DFT results

low-density amorphous InGaZnO4 (5.24 g/cm³), O atom (bonded to 3 Ga; 3.75 Å from the defect) at interstitial H (charge -1; as a hydroxyl; nearest metals Zn at 2.4 Å, In at 2.6 Å, In at 3.0 Å, Ga at 3.2 Å and Ga at 3.2 Å) by LAK on r2SCAN geometries (remark: such values missed their lab check; a learned potential made the glass; metals trap two of the electrons, and in HSE06 such forms are almost never as stable as charge +1; includes a lasting rearrangement of the glass) → ¹⁷O QCC (C_Q) 6.15 MHz
aqueous [GeF4(OH)(H2O)]⁻, octahedral, singlet by B3LYP-D4/C-PCM with 12 explicit outer waters → mean length of the Ge–F bonds 1.837 Å, average Ge–O(hydroxide) bond length 1.836 Å, mean Ge–O(water) bond distance 1.980 Å, no. of H-bonds donated to outer H₂O 3, count of accepted hydrogen bonds from outer-sphere water 7
amorphous SiO2 with 4.1 OH/nm², band of the rock of CH3 bonded to C (mixed with the rock of CH3 bonded to N; the 2nd highest in wavenumber of 4 such; 4 modes per cell) at the reacting site after the step O-H* + Hf(NEtMe)4 → O-Hf(NEtMe)3* + HNEtMe, A_cell = 1.5 nm² by r2SCAN+rVV10 (remark: such values missed their lab check in r2SCAN+rVV10; one small patch, and a learned potential made the glass; the product may have lower forms) → harmonic wavenumber of the lowest mode in the band 1079 cm-1, highest harmonic frequency in the band 1097 cm-1
Dy-doped antipolar orthorhombic Pbca ZrO2 with 12.5% Dy on the cation sites and 3.12% charge-compensating O vacancies on the O sites, σ = 0, single SQS configuration, Zr28Dy4O62 by HSE06 on r2SCAN+rVV10 geometries (remark: not checked against measurements; 4f levels left out) → calculated band-gap energy (counting any defect levels) 5.22 eV